| compound | case | functional | remark | initial-state gallium 1s core-electron binding energy minus its mean value in the film without defects [eV] | initial-state gallium 1s core-electron binding energy minus that of the same atom without the defect [eV] |
|---|---|---|---|---|---|
| InGaZnO4 (amorphous, quench rate = 270 K/ps) | Ga atom (neighbours O at 1.80, 1.83 and 1.90 Å; H at 1.58 Å; nearest metal In at 2.95 Å; 1.58 Å from the defect) at an O vacancy holding one H (charge +1; as H on metal; the missing O was bonded to 2 In and 1 Ga; nearest metals Ga at 1.9 Å, In at 2.1 Å, In at 2.5 Å, Ga at 3.5 Å and In at 3.5 Å) | r2SCAN | not checked against measurements; a learned potential made the glass; without the cell's charged background, about 0.2 eV higher per unit of positive charge; with the core hole its sign may differ | 0.24 | 0.37 |